DFT results

1. TaRuCoMg (space group F-43m, No. 216), in the unit cell of TaRuCoZn: r2SCAN+rVV10 electronic density of states near the Fermi level (within about 0.2 eV) 0.127 states/eV per atom, largest local spin magnetic moment μ<sub>spin</sub> 0.017 μB
2. PtCu<sub>2</sub>Al (space group P4/mmm, No. 123): hybrid DFT (HSE06) electronic density of states near the Fermi level (within about 0.2 eV) 0.290 states/eV per atom, mean Fermi speed 8.802 10⁵ m/s
3. Ge<sub>2</sub>RuNbO<sub>6</sub> (space group R3, No. 146): DFT (PBEsol) electronic density of states near the Fermi level (within about 0.2 eV) 0.530 states/eV per atom, largest local spin magnetic moment μ<sub>spin</sub> 0.000 μB
4. WHfS<sub>4</sub> (space group P-6m2, No. 187): DFT (r2SCAN) electronic density of states near the Fermi level (within about 0.2 eV) 0.191 states/eV per atom